Task: estimate the LAK + Boltzmann transport with a constant relaxation time result for C2NiY (Amm2) (r2SCAN-optimized geometry with lattice parameters a < b < c) (remark: the same calculation in r2SCAN missed its lab check on Hall coefficients for a constant mean free path; the lattice has imaginary phonons at 295 K in one or more functionals; a component's sign depends on the scattering that is assumed; so anisotropic that a polycrystal's value can lie far from the mean).
Answer: ordinary RH at 295 K (H ∥ a, low-field limit, negative if electron-like) 33.4 ×10⁻¹⁰ m³/C, 295 K ordinary Hall coeff. (low field, B along b, − for electrons, + for holes) 0.052 ×10⁻¹⁰ m³/C, weak-field ordinary Hall constant at 295 K for a c-axis field (positive if hole-like) 0.856 ×10⁻¹⁰ m³/C and ordinary Hall effect (OHE) coefficient averaged over orientations at 295 K (weak field, negative for electrons) 11.4 ×10⁻¹⁰ m³/C

Q: What does optB88-vdW//rev-vdW-DF2 give for CH3CH(CH2)CH3 transfer from adsorbed Ru(CH3CH(CH2)CH3)F4 to the Al-terminated RuAl(100) surface to leave adsorbed RuF4 (remark: this method puts whole depositions too far uphill)?
A: The ΔrE for separately adsorbed species is -0.32 eV.

Task: estimate the r2SCAN-D4//PBE0-D3(BJ) result for the gas-phase reaction WHCl3 → WCl2 + HCl (remark: not checked against measurements; a ground state's spin is unsure).
Answer: ΔH_298K for the reaction 288.7 kJ mol⁻¹

Task: estimate the B3LYP-D4/C-PCM result for the second transition state for Ga–Sb bond cleavage in Ga(OH)2(H2O)-SbH2 (GaSb cluster model) by HBr in aqueous solution (3 further explicit waters, etchant at 1 mol/L, its parts already together, direct path with no adduct; at this point: Ga-Br forms and Ga-Sb breaks).
Answer: Ga-Sb bond distance (bond to the leaving group) 2.712 Å, imaginary frequency magnitude 30 cm-1, bond-forming Ga–Br distance 2.741 Å and angle of the bond being formed to the leaving-group bond 83 degrees

Task: estimate the optB88-vdW//rev-vdW-DF2 result for AlHCl* dissociation to AlCl* + H* at the (110) surface of tungsten (remark: this method puts whole depositions too far uphill).
Answer: ΔrE for separately adsorbed species -0.13 eV

Task: estimate the r2SCAN result for an O atom (bonded to 2 Ga and 2 Zn; 3.02 Å from the defect) at an O vacancy (charge 0; the missing O was bonded to 3 In and 1 Ga; nearest metals Ga at 1.6 Å, In at 1.9 Å, In at 2.4 Å, In at 2.4 Å and Ga at 3.5 Å) in amorphous phase of In-Ga-Zn-O with 2:1:2 cation stoichiometry (remark: such values missed their lab check; a learned potential made the glass).
Answer: ¹⁷O quadrupolar coupling constant C_Q 2.49 MHz and EFG asymmetry parameter η 0.26

Q: What does ωB97M-V/C-PCM//B3LYP-D4 give for the aqueous-phase process H3PO4 + Si(OH)(NHSiH3)3 → SiH3(NH2) + Si(OH)(NHSiH3)2(OP(O)(OH)2) (undissociated solutes at 1 mol L⁻¹ in pure water, no explicit solvent molecules) (remark: checked against only a few measurements)?
A: The Gibbs free energy of reaction at 25 °C is -39.7 kJ mol⁻¹.

Task: estimate the r2SCAN result for interfacial Cl in the Ir(111)/bcc-Ta(110) coincidence-lattice supercell (1 solute per 0.77 nm², 6:5 surface unit cell match, twist angle 19.5°, Ta strain 0.8% and -1.3%) (remark: this method missed its lab check; an idealized interface, with no sites tried inside the Ta; the conductor would break within itself first).
Answer: solute-induced change in the work of separation per solute atom in the Rice-Wang model, solute on the Ir side after fracture (negative = embrittling) -4.18 eV and ΔW_sep (solute on the Ir fracture surface) -0.87 J m⁻²

Q: What does DD-PBE0 on HSE06 geometries give for the Zr interstitial (Zr(i)) in elemental silicon (Si) (charge 0, spin 1, about C3v symmetry, nucleus: Si with 4 Si at 2.31 to 2.35 Å, 4.84 Å from the atom with the most spin, mean of 3 alike) (remark: the ground state is unsure; not fully relaxed)?
A: The atomic spin population (Voronoi partitioning) is 0.015 electrons.

Q: What does BEEF-vdW on rescaled rev-vdW-DF2 geometries give for outward diffusion of C at the Al/Ni-terminated NiAl(110) surface (1.4 C atoms/nm², from its most stable site 2.15 to 4.3 Å deep to that up to 2.15 Å deep) (remark: not checked against measurements; a whole plane shifted sideways, so it may depend on the slab's size)?
A: The overall energy barrier without zero-point correction is 0.11 eV.

Task: estimate the r2SCAN on r2SCAN+rVV10 geometries result for a Hf atom (in C9H17HfN2; bonded to 2 N and 5 C, and to N of the surface) of the adsorbed product of the step HfCp(NMe2)3 → Hf(C5H5)(NMe2)2* + NMe2* on pristine TiN(100) (surface concentration Γ = 0.86 nm⁻²) (remark: the program warned about the relaxation's electronic state; the product may have lower forms).
Answer: Bader charge on Hf in the ground state 2.06 e, Bader charge on Hf in the core-hole state, including the charge of the hole 1.74 e and Bader electrons gained by the adsorbate upon core-hole creation (overestimates the charge transfer) 1.17

Task: estimate the transition-state theory on optB88-vdW//r2SCAN+rVV10 result for H2O adsorbed on a full inhibitor layer of 3-hexyne (bound by hexyne → C6H9* + ½ H2; 3.2 per nm²) on clean ruthenium (0001) surface (10 Pa gas pressure, 1.57 nm² cell) (remark: r2SCAN+rVV10 missed its lab check on layers' densities and losses).
Answer: log10 of the equilibrium site occupancy (fraction of sites) by the intact molecule at 250 °C, neglecting reactions -10.7

Task: estimate the PBE0-D3(BJ) result for the gas-phase reaction Hf(NEtMe)4 + HF → HfF(NEtMe)3 + HNEtMe.
Answer: magnitude of the imaginary vibrational frequency at the first-order saddle point 75 cm-1, internuclear distance of the partially broken F-H bond in the activated complex 1.030 Å, internuclear distance of the partially broken Hf-N bond in the activated complex 2.145 Å, N···H separation in the TS structure for the nascent bond 1.450 Å and Hf···F separation in the TS structure for the nascent bond 3.021 Å

Task: estimate the r2SCAN+rVV10 result for a C atom (in C6H6N; bonded to H and 2 C; one of 5 alike) of the adsorbed product of the step OH* + aniline → NHPh* + H2O on hydroxylated wurtzite ZnO(0001) (5.6 bridging OH/nm²) (surface concentration Γ = 0.92 nm⁻²) (remark: the slab has an unscreened polarization field; the product may have lower forms).
Answer: internuclear distance of the carbon-hydrogen bond 1.09 Å, length of the shortest carbon–carbon bond 1.38 Å, max. C-C bond distance 1.42 Å and perpendicular height above the outermost heavy atom of the adsorbate-free substrate 2.4 Å

Q: What does r2SCAN+rVV10 give for the reaction Si2H6(g) → Si2H5* + H* (dissociative adsorption; Si2H5 goes to the Ge rest atom and H to the Ge adatom) at an adatom and the nearest rest atom (bare Ge and bare Ge) on clean Ge(111)-2×2 with adatoms (1.66 nm² cell)?
A: The TS distance between the Si and Ge atoms that become bonded is 2.66 Å, the TS distance between the H and Ge atoms that become bonded is 1.93 Å, the transition-state interatomic distance of the Si–H bond broken in the reaction is 1.74 Å and the lower bound on the imaginary mode frequency at the first-order saddle point is 271 cm-1.

Q: What does DD-r2SCAN give for a vacancy of P in zinc-blende InP (F-43m) (net spin 1 μB at charge +2 and 0 μB at charge +1) (remark: one charge is never the lowest (negative U))?
A: The offset ΔQ of the potential energy curve minima for charge states +2 and +1 is 10.92 amu^½ Å and the largest shift in atomic position between the relaxed +2 and +1 charge states is 0.67 Å.